Calculated properties

L12 ScIn3 in Pm-3m, (111) surface, 10.3 Å film; DFT-PBEsol; calculated bandgap energy: 0.00 eV
lead magnoniobate in #164; DFT-PBE; volume: 13.5 Å^3/atom
scandium indium aluminum oxide ScInAl2O6 in #146; PW91 (remark: doubtful); orientationally averaged effective hole mass (harmonic average): 4.546 m_e
Na2Mn2AsSb in #99, sodium-site lead (9-fold site), site fraction 1/8; DFT-PBEsol; cell parameter a: 4.166 angstrom; c-axis length: 7.346 angstrom; average nearest-neighbor distance at the 9-coordinate dopant site: 3.131 angstrom; relative change in volume per atom: 1.619 %